Calculated properties

| formula | case | theory | Ge–Si distance to the leaving group [angstrom] | germanium–oxygen distance in the new bond [angstrom] | ∠(new bond, bond to LG) [deg] |
|---|---|---|---|---|---|
| the intermediate in the aqueous cleavage of the Ge-Si bond of GeH2-Si on an edge of a ten-atom cage cut from silicon and capped with H, as on a (100) face, with Si elsewhere (a cluster model of SiGe) by water | 3 further explicit waters, in pure water, direct path with no adduct; at this point: with the bond broken and a new group on the center | B3LYP-D4/C-PCM | 4.267 | 1.903 | 42 |
| the intermediate in the aqueous cleavage of the Ge-Si bond of GeH2(SiH3)-SiH3 (a cluster model of SiGe) by OH⁻ | 2 further explicit waters, etchant at 1 mol/L, direct path with no adduct; at this point: with the bond broken and a new group on the center | B3LYP-D4/C-PCM | 4.051 | 1.837 | 55 |